{"formula": "symmetric Σ5 [001] tilt grain boundary on the (210) plane of CsCl-type NiAl containing Mn in place of Al", "case": "1.36 solute atoms/nm²", "xc": "DFT-r2SCAN", "remark": "not checked against measurements", "segregation energy from the same sort of site in bulk NiAl (negative if bound) (most stable site) [eV]": -0.38}